With HSE06-D3(BJ)//r2SCAN+rVV10, we obtain for the reaction Al-O-H* + AlMe3 → Al-O-AlMe2* + CH4 (next cycle's ligand exchange; following O-H* + AlMe3 → O-AlMe2* + CH4 and then O-AlMe2* + H2O → O-AlMe(OH)* + CH4 and then O-AlMe(OH)* + H2O → O-Al(OH)2* + CH4; the grafted Al is bonded to one O and one OH of the surface) on (101) surface of α-cristobalite SiO2 with 4.9 Q³ silanols per nm² (simulation box cross-sectional area: 1.63 nm2) (remark: the reference surface relaxed to a lower form; the starting fragment isn't quite the equation's) a calculated HOMO–LUMO gap of the thin slab before reaction (including surface states) of 7.18 eV, an ε_HOMO of the starting slab relative to the vacuum level of -8.50 eV, a lowest unoccupied eigenvalue of the slab prior to the step (E_vac = 0) of -1.32 eV, a calculated band gap of the thin slab at the transition state (surface states included) of 5.74 eV, a calculated final-state band gap E_g of the thin slab (with surface states, without any gas-phase product) of 6.36 eV and an energy of the slab's highest occupied state with respect to vacuum after reaction and desorption of any gaseous byproduct of -7.51 eV.